Calculations on the 108 O atoms in amorphous Ga2O3 (defect-free, quenched sample 3) with r2SCAN (remark: such values missed their lab check; a learned potential made the glass) yield a mean size of the quadrupole coupling C_Q of ¹⁷O (over all) of 5.03 MHz, a mean size of the quadrupole coupling C_Q of ¹⁷O (over the 96 bonded to 3 metals) of 5.23 MHz and a mean size of the quadrupole coupling C_Q of ¹⁷O (over the 11 bonded to 4 metals) of 3.25 MHz.